{"compound": "Ca2Ga2SiO6(OH)2", "space_group": "I-42m", "method": "r²SCAN", "ordinary refractive index": 1.697, "index of refraction for c-polarized light": 1.696}
{"compound": "ordered CdTe0.75Se0.25", "space_group": "Pmm2", "method": "r²SCAN", "n (E ∥ a)": 2.707, "nb": 2.711, "index of refraction for c-polarized light": 2.704}
{"compound": "Ba2LaInO5", "space_group": "Cmc21", "method": "r²SCAN", "n (E ∥ a)": 2.068, "nb": 2.061, "index of refraction for c-polarized light": 1.979}
{"compound": "BeSnAsP", "space_group": "Cc", "method": "r²SCAN", "refractive index for light polarized at θ = 20° from z and φ = 180° from x": 3.178, "nb": 3.296, "refractive index for light polarized at θ = 70° from z and φ = 0° from x": 3.309}